DFT results

crystal & symmetry & case & theory & remark & result \\
\hline
(10-10) tantalum nitride surface & P63/mmc & 10.2 Å film & AM05 & doubtful: it includes the strain energy of another functional's geometry & surface energy γ 2.68 J/m^2 \\
ZrTiSi2 & Pmc21 & (010) surface, 5.2 Å film & DFT (PBE) & - & near-Fermi-level density of states (DOS, window half-width ≈ 0.2 eV) 1.244 states/eV per atom \\